Simulation summary

1. CuZrY [P4/nmm]: r²SCAN minimum Y–Cu interatomic distance 2.70 Å, minimum Zr–Cu interatomic distance 2.71 Å
2. CoK₂Cl₂F₂ [C2/m]: r2SCAN+U hole effective mass along the b axis 14 m0, hole effective mass at 2 degrees from the crystallographic c direction 15 m0
3. CaTaNb2O8 [Cmmm]: r²SCAN real permittivity ε′ at 633 nm 4.5, imaginary part of the dielectric function at 633 nm 0.18
4. Co₄Ti₅Zr [P4/mmm]: r²SCAN interband ε2 averaged over 800–2500 nm 33
5. MnPtSi [Pnma]: r²SCAN Bader partial charge averaged over Mn sites 0.89 e, Bader partial charge averaged over Pt sites -1.65 e, Bader partial charge averaged over Si sites 0.77 e
6. Al₄BaO₇ [Pnma]: r²SCAN average Bader volume per Ba atom 25.1 Å3, average Bader volume per Al atom 3.5 Å3, average Bader volume per O atom 17.8 Å3
7. CoNbSc [C2/m]: r²SCAN formation energy -0.09 eV per atom
8. Ta₃LiB₈ [P6/mmm]: r²SCAN formation energy -0.61 eV per atom
9. Gd2TiO5 [P21/c]: HSE06 theoretical smallest direct gap 5.67 eV
10. CdHg₂ [I4/mmm]: r²SCAN unscreened free-carrier plasma energy ħω_p 7.80 eV, lowest principal unscreened plasma frequency 7.36 eV, lowest plasmon frequency 6.73 eV, −Re(ε)/Im(ε) at a wavelength of 633 nm 1.6, solar absorptance at zero transmittance 21 %, daylight transmittance of a 10 nm film 29 %
11. In₅S₅Br [Pmn2₁]: r²SCAN me* (DOS) 1.5 m0, effective DOS Nc (T = 300 K) 4.5e+19 per cm³, CB1–CB2 separation 0.00 eV, hole effective mass 0.83 m0, effective hole mass for density of states calculations 1.3 m0, valence band effective density of states Nv at 300 K 3.5e+19 per cm³
12. LaP₅ [P2₁/m]: HSE06 theoretical smallest direct gap 0.68 eV, bandgap calculated with spin–orbit coupling (SOC) 0.60 eV